Calculated properties

crystal & system & method & remark & NQCC C_Q for ¹⁷O [MHz] \\
\hline
low-density amorphous InGaZnO4 (5.53 g/cm³) & O atom (bonded to 2 In, 1 Ga and 1 Zn; to 1 In, 1 Ga and 1 Zn without the defect; 3.45 Å from the defect) at interstitial H (charge -1; as H on metal; nearest metals In at 1.7 Å, Zn at 2.7 Å, In at 2.7 Å, Zn at 3.9 Å and Ga at 3.9 Å) & LAK on r²SCAN geometries & such values missed their lab check; a learned potential made the glass; usually not the lowest form at this charge; includes a lasting rearrangement of the glass & 3.55 \\